First-principles data

With SevenNet-0 (machine-learned potential), we obtain for tetragonal Sn2LaKO6 (space group #123) a volume of 13.8 Å^3/atom.
Calculations on monoclinic W2VNbS7Se (space group #6) with GFN1-xTB (tight binding) yield a volume of 16.4 Å^3/atom.